DFT results

1. NiSe4 (space group C2/c): r2SCAN+rVV10 (remark: the magnetic order is undecided) max. atomic moment 0.48 μ_B, magnetization 0.00 T, magnitude of the spin polarization at the Fermi level 0.00 %, E(lowest non-FM order) − E(FM) -1 meV per magnetic atom
2. ZrTiCr2SnGe (space group Pmc21): DFT-r2SCAN formation energy from the elements -0.30 eV per atom
3. MoTiC2 (space group R-3m): DFT-r2SCAN density 6.78 g cm⁻³, ΔE vs. competing phases 108 meV per atom, cohesive energy per atom 6.91 eV per atom, total DOS at the Fermi energy 0.08 per eV per atom
4. MoV (space group Fd-3m), (110) surface: DFT-r2SCAN surface energy σ 2.91 J/m^2
5. Bi2O3 (space group Fd-3m): G0W0 with spin-orbit coupling theoretical energy band gap 3.87 eV [experiment: Bi2O3 (P21/c): band gap = 2.9 eV]
6. infinite-layer CuCaO2: DFT-r2SCAN max. atomic moment 0.47 μ_B, magnetization 0.00 T, E(lowest non-FM order) − E(FM) -42 meV per magnetic atom [experiment: ordered moment = 0.51 μB (for Cu)]
7. Hf2O3Se (space group P-1): r2SCAN+rVV10 formation energy from the elements -3.21 eV per atom
8. LaSr2O3 (space group P-6m2): DFT-r2SCAN max. atomic moment 0.25 μ_B, magnetization 0.00 T, E(lowest non-FM order) − E(FM) -6 meV per magnetic atom
9. ZrGa2NiN4 (space group P31m): DFT-r2SCAN formation energy from the elements -0.76 eV per atom
10. W4Tc (space group I4/m), (100) surface: DFT-r2SCAN workfunction 4.16 eV
11. Mo2Mg5O8 (space group P-3): r2SCAN+U shear modulus 110 GPa, E 270 GPa
12. CdTi2HfC2 (space group P6_3/mmc): DFT-r2SCAN volume 14.3 A^3/atom